Computed values

r2SCAN+rVV10 predicts that Ca5Al2Bi6 (Pbam) has a density of 6.31 g/cm³, an energy above competing phases of -7 meV/atom, a cohesive energy of 3.36 eV/atom and a states at Fermi level of 0.18 per eV per atom.